ZnCdSe₂ in P-4m2 / r2SCAN meta-GGA / energy of mixing from ZnSe and CdSe in the F-43m structure: 15.58 meV/atom